Relaxed structures from a DFT study of Cd on Ga's site next to Fe on Ga's site in GaN (P63mc)

They can include metastable forms and reference structures, such as a clean host or a free molecule. Learned potentials proposed many of the starting structures, and made any amorphous part.

A periodic cell (CdFeGa148N150, charge +1, net moment 3 μB), relaxed in DD-r2SCAN (18.4% exact exchange):
300
Lattice="15.8551 0 0 -7.9275 13.7309 0 0 0 15.4707" pbc="T T T"
Ga -0.002 1.826 0.001
Ga 3.165 1.839 0.001
Ga 9.523 1.842 0.001
Ga 12.687 1.827 0.001
Ga 1.598 4.549 0.007
Ga -1.582 4.556 0.006
Ga 4.762 4.575 0
Ga 7.928 4.578 -0.001
Ga 11.099 4.562 0.005
Ga 0.04 7.241 0.011
Ga -3.175 7.261 0.03
Ga 3.19 7.312 0.005
Ga 6.348 7.321 0.001
Ga 9.508 7.321 0.003
Ga -4.814 10.097 0.019
Cd -1.545 10.101 0.003
Ga 1.668 10.078 0.002
Ga 4.784 10.075 0.006
Ga 7.918 10.077 0.003
Ga -6.347 12.824 -0.001
Ga 3.178 12.822 0.001
Ga 6.343 12.819 0.001
N 0 1.828 1.944
N 3.17 1.829 1.945
N 6.343 1.829 1.939
N 9.515 1.829 1.944
N 12.684 1.828 1.944
N -1.584 4.574 1.948
N 1.588 4.569 1.949
N 4.758 4.575 1.944
N 7.929 4.576 1.943
N 11.1 4.573 1.946
N 0.008 7.315 1.942
N 3.175 7.32 1.947
N 6.344 7.323 1.945
N 9.516 7.322 1.945
N -4.756 10.066 1.949
N 1.584 10.058 1.936
N 4.76 10.069 1.947
N 7.928 10.069 1.945
N -6.34 12.813 1.942
N -3.168 12.813 1.938
N -0.004 12.81 1.938
N 3.169 12.811 1.943
N 6.342 12.814 1.944
N -3.171 7.314 1.955
N -1.583 10.041 2.13
Ga 1.586 0.914 2.579
Ga 4.757 0.916 2.577
Ga 7.927 0.916 2.576
Ga 11.099 0.913 2.579
Ga 14.27 0.913 2.58
Ga 0.002 3.655 2.584
Ga 3.176 3.657 2.583
Ga 6.344 3.66 2.577
Ga 9.511 3.659 2.581
Ga 12.684 3.656 2.583
Ga -1.582 6.4 2.591
Ga 1.598 6.395 2.587
Ga 4.762 6.404 2.582
Ga 7.927 6.405 2.58
Ga 11.092 6.398 2.589
Ga -3.19 9.136 2.624
Ga 0.02 9.131 2.624
Ga 3.18 9.148 2.583
Ga 6.344 9.152 2.583
Ga 9.507 9.151 2.586
Ga -4.754 11.903 2.583
Ga -1.589 11.91 2.605
Ga 1.581 11.898 2.577
Ga 4.758 11.9 2.581
Ga 7.928 11.901 2.58
N 1.585 0.915 4.522
N 4.756 0.915 4.52
N 7.928 0.914 4.52
N 11.099 0.913 4.522
N 14.269 0.914 4.523
N 0.001 3.66 4.526
N 3.172 3.661 4.525
N 6.342 3.661 4.52
N 9.512 3.66 4.522
N 12.684 3.66 4.525
N -1.583 6.407 4.531
N 1.588 6.404 4.528
N 4.757 6.407 4.525
N 7.927 6.407 4.523
N 11.097 6.403 4.528
N 3.173 9.152 4.525
N 6.341 9.152 4.525
N 9.509 9.152 4.526
N -4.757 11.898 4.525
N -1.586 11.906 4.545
N 1.584 11.895 4.521
N 4.756 11.899 4.523
N 7.926 11.899 4.522
N -3.186 9.142 4.559
N 0.015 9.141 4.558
Ga -0.001 1.828 5.158
Ga 3.17 1.83 5.155
Ga 6.342 1.831 5.152
Ga 9.513 1.83 5.154
Ga 12.684 1.828 5.157
Ga -1.585 4.571 5.16
Ga 1.587 4.572 5.161
Ga 4.758 4.575 5.157
Ga 7.927 4.576 5.156
Ga 11.097 4.571 5.159
Ga -3.174 7.312 5.173
Ga 0.005 7.311 5.175
Ga 3.173 7.321 5.161
Ga 6.343 7.322 5.158
Ga 9.51 7.321 5.159
Ga -4.766 10.07 5.169
Ga -1.586 10.065 5.155
Ga 1.595 10.069 5.17
Ga 4.758 10.069 5.159
Ga 7.924 10.07 5.158
Ga -6.345 12.816 5.155
Ga -3.176 12.82 5.163
Ga 0.004 12.818 5.162
Ga 3.171 12.815 5.154
Ga 6.342 12.815 5.157
N -0.002 1.831 7.101
N 3.168 1.833 7.098
N 6.341 1.833 7.096
N 9.514 1.832 7.098
N 12.684 1.83 7.101
N -1.586 4.575 7.104
N 1.584 4.578 7.106
N 4.756 4.578 7.101
N 7.927 4.577 7.1
N 11.098 4.575 7.102
N -3.172 7.318 7.115
N 0 7.319 7.117
N 3.169 7.324 7.107
N 6.341 7.323 7.102
N 9.511 7.322 7.102
N -4.762 10.07 7.11
N -1.587 10.069 7.105
N 1.588 10.071 7.112
N 4.754 10.069 7.104
N 7.924 10.07 7.101
N -6.346 12.818 7.097
N -3.175 12.819 7.104
N 0.003 12.817 7.105
N 3.171 12.816 7.099
N 6.34 12.816 7.1
Ga 1.584 0.917 7.732
Ga 4.755 0.922 7.728
Ga 7.927 0.922 7.728
Ga 11.098 0.916 7.732
Ga 14.269 0.915 7.734
Ga 0 3.659 7.735
Ga 3.171 3.662 7.733
Ga 6.341 3.663 7.732
Ga 9.511 3.661 7.732
Ga 12.682 3.659 7.735
Ga -1.586 6.401 7.738
Ga 1.588 6.405 7.741
Ga 4.757 6.407 7.735
Ga 7.925 6.407 7.734
Ga 11.092 6.403 7.734
Ga -3.175 9.154 7.729
Ga -0.001 9.155 7.73
Ga 3.173 9.154 7.739
Ga 6.341 9.154 7.734
Ga 9.506 9.152 7.733
Ga -4.763 11.905 7.729
Ga -1.587 11.904 7.726
Ga 1.589 11.904 7.733
Ga 4.756 11.902 7.733
Ga 7.925 11.902 7.733
N 1.583 0.918 9.677
N 4.754 0.926 9.67
N 7.927 0.925 9.671
N 11.098 0.917 9.677
N 14.268 0.917 9.679
N -0.001 3.662 9.681
N 3.169 3.666 9.678
N 6.341 3.666 9.677
N 9.512 3.664 9.677
N 12.683 3.663 9.68
N -1.584 6.406 9.687
N 1.582 6.412 9.692
N 4.754 6.411 9.681
N 7.925 6.409 9.679
N 11.093 6.406 9.679
N -3.176 9.154 9.681
N -0.003 9.157 9.685
N 3.167 9.156 9.69
N 6.338 9.155 9.679
N 9.506 9.153 9.677
N -4.764 11.905 9.67
N -1.587 11.909 9.675
N 1.588 11.902 9.679
N 4.755 11.902 9.679
N 7.925 11.902 9.678
Ga -0.002 1.83 10.311
Ga 3.168 1.835 10.307
Ga 6.34 1.836 10.307
Ga 9.514 1.835 10.308
Ga 12.684 1.831 10.31
Ga -1.586 4.571 10.314
Ga 1.584 4.574 10.312
Ga 4.756 4.578 10.311
Ga 7.926 4.578 10.31
Ga 11.096 4.575 10.31
Ga -3.177 7.316 10.295
Ga -0.004 7.325 10.3
Ga 3.173 7.323 10.316
Ga 6.341 7.324 10.311
Ga 9.508 7.323 10.31
Ga -4.769 10.078 10.29
Ga -1.592 10.08 10.286
Ga 1.584 10.077 10.299
Ga 4.758 10.074 10.311
Ga 7.923 10.073 10.308
Ga -6.347 12.82 10.309
Ga -3.182 12.828 10.29
Ga 0.005 12.829 10.293
Ga 3.174 12.82 10.311
Ga 6.341 12.818 10.311
N -3.173 7.311 12.243
N -4.769 10.079 12.237
N -3.189 12.831 12.227
N 0.016 12.833 12.231
N -0.002 1.832 12.256
N 3.165 1.836 12.251
N 6.341 1.835 12.253
N 9.517 1.837 12.253
N 12.685 1.832 12.256
N -1.586 4.574 12.261
N 1.583 4.577 12.257
N 4.755 4.579 12.256
N 7.928 4.58 12.256
N 11.099 4.577 12.256
N -0.009 7.318 12.277
N 3.169 7.325 12.262
N 6.342 7.326 12.257
N 9.513 7.326 12.257
N -1.581 10.075 12.253
N 1.587 10.082 12.271
N 4.758 10.073 12.257
N 7.925 10.073 12.254
N -6.346 12.819 12.255
N 3.175 12.82 12.257
N 6.341 12.817 12.257
Ga -3.194 9.146 12.815
Ga -1.587 11.958 12.844
Ga 1.584 0.919 12.888
Ga 4.751 0.927 12.885
Ga 7.93 0.93 12.884
Ga 11.1 0.922 12.889
Ga 14.27 0.916 12.89
Ga 0.001 3.657 12.893
Ga 3.173 3.661 12.89
Ga 6.342 3.665 12.889
Ga 9.512 3.665 12.887
Ga 12.681 3.657 12.891
Ga -1.603 6.392 12.897
Ga 1.602 6.395 12.901
Ga 4.762 6.406 12.892
Ga 7.926 6.408 12.889
Ga 11.09 6.403 12.884
Fe 0.014 9.147 12.867
Ga 3.189 9.15 12.897
Ga 6.345 9.154 12.889
Ga 9.505 9.156 12.882
Ga -4.76 11.91 12.88
Ga 1.587 11.927 12.891
Ga 4.759 11.904 12.892
Ga 7.926 11.904 12.889
N 0.211 9.015 14.71
N -1.595 12.091 14.739
N 1.584 0.918 14.834
N 4.743 0.949 14.828
N 7.942 0.946 14.829
N 11.1 0.917 14.835
N 14.269 0.915 14.834
N 0.003 3.657 14.838
N 3.178 3.661 14.833
N 6.346 3.668 14.833
N 9.516 3.668 14.832
N 12.685 3.659 14.837
N -1.579 6.4 14.842
N 1.619 6.369 14.838
N 4.768 6.404 14.836
N 7.931 6.408 14.835
N 11.09 6.397 14.832
N -3.368 9.038 14.751
N 3.217 9.144 14.836
N 6.352 9.151 14.833
N 9.496 9.151 14.83
N -4.756 11.906 14.831
N 1.585 11.899 14.836
N 4.759 11.901 14.837
N 7.927 11.902 14.835
Ga 6.342 1.839 15.465
Ga -3.183 12.857 15.462
Ga 0.008 12.852 15.464

A periodic cell (CdFeGa148N150, net moment 4 μB), relaxed in DD-r2SCAN (18.4% exact exchange):
300
Lattice="15.8551 0 0 -7.9275 13.7309 0 0 0 15.4707" pbc="T T T"
Ga 3.17 1.832 0
Ga 9.513 1.831 -0.001
Ga 12.684 1.829 -0.001
Ga 4.756 4.578 -0.001
Ga 11.098 4.573 -0.001
Ga 6.341 7.323 0
Ga -4.758 10.072 0
Ga 4.756 10.07 -0.001
Ga 3.172 12.816 -0.001
Ga 6.341 12.815 0
N -0.004 1.831 1.941
N 3.17 1.833 1.944
N 6.345 1.836 1.94
N 9.514 1.831 1.943
N 12.683 1.828 1.943
N -1.586 4.569 1.94
N 1.584 4.577 1.944
N 4.756 4.579 1.943
N 7.927 4.574 1.941
N 11.099 4.573 1.945
N -3.168 7.304 1.921
N -0.003 7.32 1.944
N 3.169 7.324 1.944
N 6.342 7.324 1.944
N 9.513 7.306 1.922
N -1.572 10.082 1.917
N 1.583 10.071 1.945
N 4.75 10.07 1.944
N 7.915 10.075 1.924
N -6.355 12.824 1.921
N -3.157 12.829 1.92
N 0.003 12.82 1.943
N 3.169 12.815 1.944
N 6.339 12.815 1.944
N -4.752 10.069 1.961
Ga -3.145 9.139 2.503
Ga -0.003 9.153 2.547
Ga 1.583 0.917 2.578
Ga 4.76 0.922 2.578
Ga 7.927 0.921 2.577
Ga 11.098 0.915 2.576
Ga 14.27 0.914 2.578
Ga 0 3.657 2.576
Ga 3.171 3.662 2.577
Ga 6.342 3.664 2.577
Ga 9.511 3.662 2.576
Ga 12.683 3.657 2.577
Ga -1.586 6.395 2.571
Ga 1.586 6.406 2.575
Ga 4.757 6.409 2.578
Ga 7.927 6.404 2.577
Ga 11.096 6.406 2.568
Ga 9.49 9.137 2.553
Ga 3.169 9.154 2.575
Ga 6.34 9.156 2.576
Ga -4.755 11.937 2.559
Ga -1.588 11.912 2.565
Ga 1.584 11.904 2.576
Ga 4.756 11.9 2.578
Ga 7.93 11.9 2.574
N -2.941 9.037 4.439
N 9.36 9.049 4.448
N -4.747 12.113 4.445
N 7.93 0.923 4.523
N 11.096 0.914 4.521
N 14.266 0.914 4.523
N 1.569 0.952 4.52
N 4.775 0.962 4.52
N 0.001 3.661 4.52
N 3.17 3.672 4.521
N 6.341 3.669 4.52
N 9.514 3.662 4.522
N 12.682 3.654 4.523
N -1.567 6.368 4.518
N 1.584 6.41 4.521
N 4.749 6.411 4.522
N 7.909 6.379 4.52
N 11.103 6.41 4.52
N -0.014 9.143 4.514
N 3.147 9.155 4.522
N 6.307 9.153 4.52
N -1.588 11.91 4.519
N 1.579 11.904 4.523
N 4.751 11.901 4.523
N 7.93 11.9 4.521
Fe -1.565 10.065 5.147
Ga -0.008 1.837 5.159
Ga 3.169 1.839 5.151
Ga 6.35 1.85 5.159
Ga 9.516 1.833 5.157
Ga 12.681 1.824 5.157
Ga -1.582 4.55 5.16
Ga 1.584 4.574 5.156
Ga 4.756 4.581 5.155
Ga 7.923 4.569 5.159
Ga 11.098 4.572 5.157
Ga -3.144 7.256 5.171
Ga -0.004 7.295 5.163
Ga 3.168 7.322 5.158
Ga 6.34 7.322 5.153
Ga 9.489 7.3 5.156
Cd -4.755 10.092 5.173
Ga 1.587 10.088 5.169
Ga 4.741 10.073 5.159
Ga 7.907 10.062 5.152
Ga -6.343 12.849 5.151
Ga 0 12.829 5.16
Ga 3.171 12.819 5.157
Ga 6.345 12.812 5.155
Ga -3.173 12.867 5.156
N -0.003 1.832 7.103
N 3.17 1.835 7.1
N 6.345 1.837 7.104
N 9.514 1.831 7.101
N 12.683 1.828 7.101
N -1.586 4.572 7.104
N 1.583 4.578 7.101
N 4.756 4.58 7.101
N 7.928 4.576 7.104
N 11.1 4.578 7.101
N -3.166 7.32 7.106
N -0.002 7.322 7.102
N 3.168 7.325 7.101
N 6.341 7.324 7.1
N 9.511 7.321 7.104
N -1.585 10.071 7.1
N 1.581 10.07 7.103
N 4.75 10.07 7.102
N 7.928 10.066 7.101
N -6.339 12.819 7.102
N -3.171 12.826 7.104
N -0.002 12.819 7.103
N 3.168 12.815 7.101
N 6.343 12.813 7.101
N -4.748 10.069 7.326
Ga 1.585 0.916 7.735
Ga 4.757 0.923 7.737
Ga 7.927 0.921 7.737
Ga 11.098 0.915 7.736
Ga 14.269 0.913 7.735
Ga 0.001 3.659 7.739
Ga 3.171 3.663 7.734
Ga 6.341 3.666 7.738
Ga 9.513 3.663 7.736
Ga 12.682 3.658 7.737
Ga -1.584 6.399 7.745
Ga 1.587 6.406 7.737
Ga 4.757 6.409 7.734
Ga 7.926 6.407 7.737
Ga 11.094 6.41 7.74
Ga 0.001 9.15 7.743
Ga 3.17 9.153 7.738
Ga 6.342 9.155 7.734
Ga -1.593 11.909 7.737
Ga 1.583 11.904 7.739
Ga 4.757 11.901 7.735
Ga 7.934 11.898 7.733
Ga -3.166 9.144 7.784
Ga 9.507 9.148 7.771
Ga -4.755 11.913 7.773
N 1.584 0.92 9.681
N 4.758 0.922 9.682
N 7.928 0.917 9.68
N 11.098 0.915 9.68
N 14.268 0.915 9.679
N 0.001 3.662 9.681
N 3.171 3.664 9.678
N 6.341 3.664 9.681
N 9.513 3.661 9.68
N 12.684 3.66 9.68
N -1.583 6.403 9.685
N 1.585 6.408 9.68
N 4.755 6.409 9.679
N 7.925 6.405 9.682
N 11.099 6.408 9.685
N -3.151 9.141 9.723
N 9.496 9.144 9.717
N 0.003 9.153 9.683
N 3.169 9.154 9.68
N 6.337 9.155 9.679
N -4.756 11.922 9.718
N -1.586 11.901 9.684
N 1.585 11.9 9.68
N 4.755 11.9 9.679
N 7.928 11.9 9.682
Ga -0.001 1.83 10.313
Ga 3.17 1.833 10.312
Ga 6.343 1.835 10.314
Ga 9.513 1.831 10.314
Ga 12.684 1.829 10.314
Ga -1.585 4.572 10.315
Ga 1.586 4.576 10.314
Ga 4.755 4.579 10.313
Ga 7.927 4.577 10.313
Ga 11.098 4.575 10.313
Ga -3.168 7.314 10.33
Ga 0.001 7.321 10.316
Ga 3.171 7.323 10.314
Ga 6.341 7.324 10.312
Ga 9.509 7.318 10.326
Ga -4.758 10.071 10.301
Ga -1.579 10.072 10.328
Ga 1.587 10.071 10.315
Ga 4.755 10.07 10.313
Ga 7.921 10.07 10.324
Ga -6.346 12.822 10.324
Ga -3.169 12.825 10.326
Ga 0 12.818 10.313
Ga 3.171 12.816 10.314
Ga 6.342 12.815 10.311
N -0.002 1.831 12.257
N 3.17 1.834 12.256
N 6.343 1.833 12.257
N 9.514 1.831 12.258
N 12.683 1.829 12.258
N -1.586 4.574 12.258
N 1.585 4.577 12.258
N 4.756 4.578 12.258
N 7.927 4.576 12.257
N 11.098 4.573 12.256
N -3.17 7.317 12.271
N 0.001 7.322 12.259
N 3.17 7.324 12.258
N 6.34 7.323 12.256
N 9.512 7.318 12.268
N -4.756 10.07 12.257
N -1.581 10.072 12.27
N 1.587 10.07 12.259
N 4.754 10.07 12.257
N 7.922 10.071 12.267
N -6.346 12.819 12.267
N -3.168 12.821 12.267
N 0.003 12.818 12.256
N 3.171 12.816 12.258
N 6.338 12.816 12.255
Ga 1.585 0.919 12.891
Ga 4.756 0.922 12.891
Ga 7.928 0.918 12.891
Ga 11.098 0.915 12.892
Ga 14.269 0.915 12.891
Ga 0 3.66 12.891
Ga 3.171 3.662 12.892
Ga 6.342 3.663 12.891
Ga 9.512 3.661 12.891
Ga 12.683 3.659 12.891
Ga -1.582 6.403 12.891
Ga 1.587 6.407 12.892
Ga 4.756 6.408 12.892
Ga 7.924 6.406 12.891
Ga 11.097 6.401 12.891
Ga -3.174 9.155 12.888
Ga 0.004 9.152 12.891
Ga 3.172 9.154 12.891
Ga 6.339 9.153 12.892
Ga 9.514 9.155 12.889
Ga -4.757 11.9 12.888
Ga -1.582 11.906 12.889
Ga 1.586 11.902 12.891
Ga 4.756 11.9 12.891
Ga 7.923 11.903 12.891
N 1.586 0.921 14.832
N 4.756 0.924 14.832
N 7.928 0.918 14.835
N 11.098 0.915 14.836
N 14.269 0.915 14.835
N 0.001 3.66 14.835
N 3.171 3.663 14.836
N 6.341 3.664 14.834
N 9.512 3.661 14.835
N 12.683 3.659 14.836
N -1.58 6.402 14.833
N 1.586 6.407 14.837
N 4.755 6.408 14.836
N 7.922 6.406 14.833
N 11.098 6.4 14.831
N -3.171 9.153 14.837
N 0.005 9.15 14.835
N 3.17 9.154 14.837
N 6.337 9.152 14.834
N 9.513 9.154 14.837
N -4.756 11.901 14.835
N -1.58 11.907 14.829
N 1.585 11.901 14.836
N 4.755 11.9 14.836
N 7.922 11.903 14.83
Ga -1.58 10.076 15.444
Ga -0.001 1.83 15.469
Ga 6.342 1.834 15.469
Ga -1.585 4.571 15.467
Ga 1.585 4.575 15.469
Ga 7.927 4.577 15.469
Ga -3.171 7.312 15.45
Ga 0 7.319 15.465
Ga 3.171 7.323 15.469
Ga 9.511 7.317 15.457
Ga 1.587 10.071 15.466
Ga 7.922 10.072 15.459
Ga -6.348 12.82 15.458
Ga -3.168 12.823 15.456
Ga 0.002 12.82 15.468

A periodic cell (CdFeGa148N150, charge -1, net moment 5 μB), relaxed in DD-r2SCAN (18.4% exact exchange):
300
Lattice="15.8551 0 0 -7.9275 13.7309 0 0 0 15.4707" pbc="T T T"
Ga 6.346 1.828 0.002
Ga 9.51 1.831 0.001
Ga 12.677 1.828 0.004
Ga -1.587 4.584 0.004
Ga 4.754 4.58 0.001
Ga 7.926 4.577 0.001
Ga 11.098 4.577 0.001
Ga -3.172 7.325 0.001
Ga -0.001 7.323 0
Ga 3.172 7.325 0.001
Ga 6.341 7.324 0
Ga 9.512 7.324 0.001
Ga -4.753 10.067 0.002
Ga -1.586 10.069 0
Ga 1.585 10.07 -0.001
Ga 4.755 10.067 0.001
Ga 7.924 10.07 0.001
Ga 0 12.816 0
Ga 3.17 12.816 0
N 6.384 1.833 1.943
N 9.511 1.833 1.944
N 12.637 1.833 1.945
N -0.205 1.949 1.864
N 3.358 1.94 1.865
N -1.611 4.616 1.945
N 1.584 4.582 1.944
N 4.778 4.614 1.943
N 7.931 4.58 1.944
N 11.092 4.58 1.945
N -3.174 7.324 1.944
N 0 7.328 1.946
N 3.17 7.328 1.946
N 6.342 7.323 1.943
N 9.512 7.319 1.944
N -4.738 10.032 1.943
N 7.906 10.032 1.943
N -1.582 10.068 1.945
N 1.585 10.07 1.944
N 4.751 10.068 1.946
N -6.343 12.598 1.865
N -3.17 12.814 1.941
N 0.002 12.813 1.945
N 3.166 12.813 1.946
N 6.337 12.814 1.944
Cd 1.579 0.919 2.57
Ga 4.781 0.929 2.569
Ga 7.938 0.914 2.58
Ga 11.082 0.914 2.581
Ga 14.233 0.925 2.574
Ga -0.027 3.688 2.574
Ga 3.195 3.678 2.569
Ga 6.342 3.663 2.571
Ga 9.511 3.662 2.576
Ga 12.681 3.663 2.573
Ga -1.592 6.422 2.581
Ga 1.585 6.407 2.577
Ga 4.76 6.42 2.58
Ga 7.926 6.408 2.576
Ga 11.097 6.409 2.576
Ga -3.165 9.145 2.58
Ga 6.333 9.144 2.58
Ga 0.001 9.156 2.578
Ga 3.168 9.156 2.579
Ga 9.512 9.154 2.571
Ga -4.756 11.872 2.569
Ga -1.589 11.902 2.575
Ga 1.584 11.898 2.578
Ga 4.757 11.901 2.577
Ga 7.925 11.871 2.569
N 4.759 0.918 4.524
N 7.93 0.914 4.527
N 11.092 0.914 4.527
N 14.261 0.917 4.527
N -0.006 3.668 4.527
N 3.174 3.666 4.524
N 6.342 3.663 4.521
N 9.512 3.662 4.523
N 12.681 3.663 4.523
N -1.588 6.414 4.527
N 1.584 6.409 4.524
N 4.756 6.413 4.527
N 7.926 6.408 4.523
N 11.098 6.409 4.523
N -3.169 9.152 4.527
N 0 9.155 4.524
N 3.169 9.155 4.524
N 6.337 9.152 4.526
N 9.512 9.153 4.521
N -4.758 11.896 4.524
N -1.587 11.901 4.523
N 1.584 11.899 4.524
N 4.755 11.9 4.524
N 7.925 11.895 4.524
N 1.582 0.917 4.746
Ga -0.009 1.836 5.185
Ga 3.175 1.835 5.184
Ga 6.34 1.83 5.154
Ga 9.511 1.832 5.159
Ga 12.681 1.831 5.156
Ga -1.587 4.58 5.156
Ga 1.585 4.571 5.153
Ga 4.755 4.578 5.154
Ga 7.925 4.577 5.154
Ga 11.097 4.577 5.154
Ga -3.173 7.324 5.159
Ga 0 7.324 5.156
Ga 3.169 7.323 5.156
Ga 6.341 7.324 5.158
Ga 9.512 7.325 5.154
Ga -4.757 10.071 5.154
Ga -1.587 10.071 5.155
Ga 1.584 10.07 5.157
Ga 4.755 10.071 5.156
Ga 7.925 10.07 5.154
Ga -6.344 12.81 5.184
Ga -3.179 12.82 5.151
Ga -0.003 12.815 5.155
Ga 3.17 12.815 5.156
Ga 6.346 12.818 5.153
N -0.022 1.843 7.137
N 3.189 1.843 7.136
N 6.346 1.832 7.102
N 9.512 1.832 7.103
N 12.677 1.832 7.103
N -1.59 4.582 7.103
N 1.584 4.578 7.104
N 4.759 4.582 7.102
N 7.928 4.578 7.1
N 11.096 4.578 7.1
N -3.173 7.323 7.103
N -0.001 7.325 7.102
N 3.17 7.325 7.102
N 6.342 7.323 7.103
N 9.512 7.322 7.1
N -4.756 10.065 7.102
N -1.585 10.069 7.101
N 1.584 10.07 7.102
N 4.754 10.069 7.102
N 7.924 10.065 7.102
N -6.343 12.793 7.136
N -3.172 12.816 7.102
N 0 12.815 7.101
N 3.169 12.815 7.102
N 6.34 12.816 7.104
Ga 1.584 0.916 7.713
Ga 4.762 0.916 7.742
Ga 7.927 0.916 7.733
Ga 11.096 0.916 7.734
Ga 14.262 0.916 7.744
Ga -0.004 3.667 7.744
Ga 3.173 3.667 7.742
Ga 6.341 3.662 7.732
Ga 9.512 3.663 7.734
Ga 12.682 3.663 7.733
Ga -1.587 6.41 7.734
Ga 1.584 6.408 7.732
Ga 4.756 6.409 7.734
Ga 7.927 6.408 7.734
Ga 11.097 6.408 7.734
Ga -3.171 9.154 7.733
Ga -0.001 9.155 7.735
Ga 3.17 9.154 7.735
Ga 6.34 9.153 7.734
Ga 9.512 9.154 7.732
Ga -4.755 11.895 7.742
Ga -1.587 11.901 7.732
Ga 1.584 11.9 7.735
Ga 4.756 11.901 7.732
Ga 7.924 11.895 7.742
N 1.585 0.916 9.672
N 4.762 0.914 9.685
N 7.929 0.915 9.678
N 11.096 0.915 9.679
N 14.264 0.914 9.687
N -0.002 3.667 9.687
N 3.172 3.668 9.685
N 6.343 3.663 9.677
N 9.512 3.662 9.679
N 12.681 3.663 9.677
N -1.586 6.41 9.679
N 1.585 6.412 9.677
N 4.756 6.41 9.678
N 7.927 6.408 9.679
N 11.097 6.408 9.679
N -3.17 9.153 9.678
N 0 9.154 9.68
N 3.17 9.155 9.679
N 6.34 9.153 9.678
N 9.512 9.152 9.677
N -4.753 11.896 9.685
N -1.583 11.898 9.676
N 1.585 11.9 9.68
N 4.752 11.898 9.677
N 7.922 11.896 9.685
Ga 0.002 1.829 10.31
Ga 3.169 1.83 10.306
Ga 6.344 1.832 10.312
Ga 9.512 1.831 10.313
Ga 12.68 1.833 10.313
Ga -1.589 4.579 10.313
Ga 1.585 4.582 10.311
Ga 4.758 4.579 10.313
Ga 7.927 4.577 10.314
Ga 11.098 4.577 10.314
Ga -3.172 7.323 10.313
Ga -0.001 7.324 10.313
Ga 3.17 7.324 10.313
Ga 6.341 7.323 10.313
Ga 9.512 7.323 10.314
Ga -4.757 10.066 10.312
Ga -1.586 10.07 10.313
Ga 1.585 10.07 10.314
Ga 4.755 10.07 10.313
Ga 7.927 10.066 10.313
Ga -6.343 12.818 10.306
Ga -3.168 12.814 10.311
Ga -0.001 12.815 10.313
Ga 3.17 12.815 10.313
Ga 6.338 12.813 10.311
N 3.174 1.832 12.25
N 1.586 4.584 12.248
N -6.342 12.812 12.25
N -3.166 12.812 12.249
N 6.336 12.811 12.248
N 0.001 1.83 12.257
N 6.348 1.834 12.252
N 9.513 1.832 12.256
N 12.677 1.835 12.253
N -1.593 4.581 12.253
N 4.762 4.581 12.253
N 7.928 4.578 12.258
N 11.097 4.578 12.258
N -3.172 7.323 12.256
N -0.001 7.324 12.257
N 3.171 7.324 12.256
N 6.342 7.323 12.256
N 9.512 7.322 12.258
N -4.757 10.062 12.252
N -1.585 10.069 12.256
N 1.585 10.069 12.258
N 4.755 10.069 12.256
N 7.927 10.063 12.253
N 0.001 12.815 12.256
N 3.17 12.815 12.257
Ga 1.592 0.912 12.898
Ga 4.762 0.913 12.88
Ga 7.928 0.916 12.892
Ga 11.097 0.916 12.893
Ga 14.262 0.911 12.88
Ga 0 3.669 12.88
Ga 3.171 3.666 12.88
Ga 6.341 3.662 12.894
Ga 9.512 3.662 12.893
Ga 12.683 3.662 12.895
Ga -1.587 6.408 12.893
Ga 1.585 6.408 12.894
Ga 4.756 6.408 12.892
Ga 7.927 6.408 12.893
Ga 11.098 6.408 12.893
Ga -3.171 9.153 12.892
Ga -0.001 9.154 12.893
Ga 3.171 9.154 12.893
Ga 6.341 9.154 12.892
Ga 9.513 9.154 12.894
Ga -4.752 11.897 12.88
Ga -1.585 11.9 12.893
Ga 1.585 11.901 12.893
Ga 4.756 11.9 12.894
Ga 7.924 11.898 12.88
N 1.618 0.896 14.836
N 4.782 0.907 14.811
N 7.932 0.914 14.833
N 11.089 0.914 14.834
N 14.23 0.895 14.81
N -0.002 3.706 14.81
N 3.173 3.679 14.812
N 6.342 3.662 14.836
N 9.512 3.662 14.836
N 12.682 3.663 14.838
N -1.59 6.417 14.834
N 1.588 6.417 14.837
N 4.757 6.412 14.833
N 7.927 6.408 14.836
N 11.097 6.408 14.836
N -3.167 9.151 14.833
N 0 9.155 14.836
N 3.17 9.155 14.836
N 6.338 9.151 14.833
N 9.512 9.153 14.836
N -4.737 11.882 14.811
N -1.581 11.897 14.836
N 1.585 11.899 14.836
N 4.75 11.893 14.837
N 7.913 11.889 14.812
Fe -0.018 1.841 15.447
Ga 3.203 1.842 15.453
Ga 1.588 4.579 15.468
Ga -6.336 12.782 15.453
Ga -3.173 12.816 15.465
Ga 6.342 12.812 15.468
